transition-state theory on r²SCAN+rVV10 (no better than guessing on published processes) gives the initial uptake of MoCl5 after the inhibitor bis(dimethylamino)dimethylsilane (100 Pa; a layer with a one-molecule gap in each cell wherever it stays) on bare molybdenum(110) versus amorphous SiO2, OH coverage 4.1 nm⁻² (precursor at 10 Pa) (remark: this method missed its lab check on sticking probabilities; first steps on ideal surfaces, not a film's selectivity; one patch of a glass that a learned potential made; the slab has a lower form; this approach missed its lab check on selectivity; uptake on Mo(110) is rough) a log10 of the uptake rate ratio of Mo(110) to SiO2 at 250 °C of 4.9.